{"compound": "γ-N4Si3", "space_group": "Fd-3m, cubic", "method": "PET-OMAD-S (machine-learned potential)", "energy difference ΔE with respect to the P31c phase [meV per atom]": 76.46}